DFT results

Crystal; Space group; System; Method; Bulk elastic modulus [GPa]
KTaO2(TeO3); P21/m; -; DFT-r2SCAN; 71
ScIr2B2; Fddd; no spin; DFT-r2SCAN; 211